a pair of neutral Sc and Lu atoms in vacuum (lowest electronic state found, relative to the separate atoms) was studied in scalar-relativistic MP2 (remark: not checked against measurements), where its E_int at R = 0.45 Å equals 2679.1 eV, its E_int at R = 0.5 Å equals 1903.9 eV, its E_int at R = 0.6 Å equals 1033.6 eV, its E_int at R = 0.7 Å equals 596.5 eV, its E_int at R = 0.8 Å equals 350.6 eV and its E_int at R = 0.9 Å equals 208.7 eV. an O vacancy holding one H in amorphous In-Ga-Zn oxide (In:Ga:Zn = 1:4:1) (mean over sites) was studied in HSE06 (relaxed in HSE06) (remark: a learned potential made the glass; not checked against measurements; the RPA puts such levels lower in energy; some of its traps are shallow in r2SCAN, and may ionise in a larger cell), where its charge-state transition level (+/-) under the CBM equals -0.48 eV and its EC − ε(+1/-1) after any downhill hop in each charge state equals -0.55 eV. Within DFT-HSE06, Fe at the Al position (Fe_Al) in B3 AlAs (neutral, 5 unpaired electrons) (remark: one k-point may split these falsely by several percent) is found to have an on-site spring constant k_min of iron in the most compliant direction of 8.7 eV/Å², an on-site force constant of Fe along the intermediate principal axis of 8.7 eV/Å² and an on-site IFC of Fe (stiffest axis) of 9.1 eV/Å². the WCl + Br⁺ dissociation channel of isolated WClBr⁺ was studied in ωB97M-V//ωB97X-D3(BJ) (remark: not checked against measurements), where its dissociation energy at 0 K equals 7.57 eV. Within rev-vdW-DF2//r²SCAN+rVV10, the reaction MoCl5 → MoCl4* + Cl* at a full inhibitor layer of bis(dimethylamino)dimethylsilane (bound by SiMe2(NMe2)2 + 2 H* → SiC4H13N* + C2H7N; 2.0 per nm²), less one molecule per cell, on amorphous WO3 with 4.1 OH per nm² (a model of tungsten's native oxide) (1.46 nm² cell) (remark: not checked against measurements; an unconfirmed saddle; one patch of a glass that a learned potential made) is found to have a TS energy relative to separated reactants of -0.68 eV, an Ea from the adsorbed state of 0.92 eV and an inhibitor-induced shift in transition-state energy (inhibited minus uninhibited surface, each at its best site) of -0.13 eV. Within r²SCAN+rVV10, the etch step (*Ge)(*GeH)(*Si)Si(OH) + HCl(g) → (*Ge)(*GeH)SiCl(OH) + *SiH (HCl breaking the Si-Si back bond) on (100)-oriented Si0.5Ge0.5 with every surface dimer passivated as Si–OH and Ge–H, on alternate sides of the dimer row (at the Si that starts bonded to O at 1.66, Si at 2.36, Ge at 2.40 and Ge at 2.47 Å, whose 2.36 Å bond breaks, 1.22 nm² cell) (remark: one random arrangement of the alloy) is found to have a product Si-Cl bond length (new bond) of 2.07 Å and a product Si-H bond length (new bond) of 1.49 Å. Within optB88-vdW//rev-vdW-DF2, *AlCl2 → *AlCl + *Cl over Cu(111) (remark: the same calculation in rev-vdW-DF2 missed its lab check) is found to have an intrinsic activation energy of the surface step, from the adsorbed reactant of 0.34 eV. Within ωB97M-V//ωB97X-D3(BJ), the gas-phase dissociative electron attachment e⁻ + tmeda → CH2NMe2⁻ + CH2NMe2 (parent molecule: tetramethylethylenediamine) (remark: not checked against measurements) is found to have a thermodynamic threshold energy at 0 K of 3.30 eV. Within transition-state theory on ωB97M-V//r²SCAN+rVV10, the reaction O-H* + HfCl4 → O-HfCl3* + HCl at a full inhibitor layer of (dimethylamino)trimethylsilane (bound by SiMe3(NMe2) + H* → SiC3H9* + C2H7N; 0.7 per nm²) on methyl-terminated amorphous SiO2 with residual OH (2.8 Si-CH3 and 1.4 OH per nm²), a model of SiOCH (1.45 nm² cell, gas at 10 Pa) (remark: not checked against measurements; one patch of a glass that a learned potential made; the slab may have a lower form; with estimated vibrations) is found to have a common logarithm of the net per-site reaction rate in s⁻¹ at 150 °C, competition from other reactions ignored of -2.2, a common logarithm of the net per-site reaction rate in s⁻¹ at 250 °C, competition from other reactions ignored of -1.8 and a common logarithm of the net per-site reaction rate in s⁻¹ at 350 °C, competition from other reactions ignored of -1.5. Within ωB97X-D3(BJ), the gas-phase reaction Si(CH3)3(OCH3) + Si(NH2)4 → Si(CH3)3(NHSi(NH2)3) + CH3OH (second reactant: a molecular model of an amino group; surface modeled: silicon nitride) is found to have a reaction entropy ΔSr (298 K, 1 bar) of -2.1 J/(mol K) and a ZPE correction to ΔH_rxn of -0.6 kJ/mol. Sn-substituted Pbcn HfO2 (6.25% of cation sites) containing uncompensated O-site vacancies on 1.56% of O sites (stress-free, one quasi-random Hf30Sn2O63 cell) was studied in r²SCAN+rVV10, where its cell volume normalized per cation site equals 36.32 Å³. Within DFT-r2SCAN, polar orthorhombic Hf0.5Zr0.5O2 (space group 29) with a cation-site Si fraction of 6.25% ((111) film at -1% biaxial strain, one quasi-random Hf15Zr15Si2O64 cell, single domain, axis 1 the long one and 3 along the polarization as counted from fluorite) (remark: not checked against measurements) is found to have a C11 of 280 GPa, a C22 of 389 GPa, a C33 of 376 GPa, a C23 of 140 GPa, a C13 of 80 GPa and a C12 of 123 GPa. Within RPBE, the Mo monomer on a monolayer of Pd strained pseudomorphically to Ru(0001) (remark: not checked against measurements; functionals disagree on its spin; the added element's arrangement is assumed) is found to have a hopping diffusion barrier E_hop along the lowest-barrier direction of 0.073 eV. CH3CH2CH3 on Al-terminated Al3Ti(110) was studied in detailed balance with unit sticking on rev-vdW-DF2 (remark: this method missed its lab check on binding energies), where its log10(k_des/s⁻¹) at 200 °C equals 12.4, its log10(k_des/s⁻¹) at 300 °C equals 12.7 and its log10(k_des/s⁻¹) at 400 °C equals 12.9. (Mg, Hf)-codoped w-AlN with Mg on 8.33% and Hf on 8.33% of cation sites (stress-free, one quasi-random Al40Mg4Hf4N48 cell) was studied in DFT (LDA) (remark: the same calculation in r2SCAN+rVV10 missed its lab check), where its kt^2 equals 12.9 %. the Al vacancy on Al/Ni-terminated D513 Ni2Al3(01-11) (ideal cut, lowest-energy termination) was studied in RPBE (remark: the same calculation in r2SCAN missed its lab check on pure metals' adatoms; its lowest form is Ni vacancy plus Ni on Al's site; a lower form of the defect may exist; this ideal face wouldn't be stable in equilibrium), where its migration energy barrier in the [100] direction equals 0.47 eV, its total activation energy of diffusion (E_form + E_mig) in the [100] direction, stoichiometric crystal at 300 °C equals 1.83 eV, its hopping barrier along [100] measured from the deepest metastable state on the hop path equals 0.47 eV, its barrier height for migration crosswise to [100] equals 1.32 eV, its activation energy for diffusion perpendicular to [100] (formation + migration), stoichiometric crystal at 300 °C equals 2.68 eV and its migration energy perpendicular to [100] referenced to the lowest metastable state on the path equals 1.32 eV.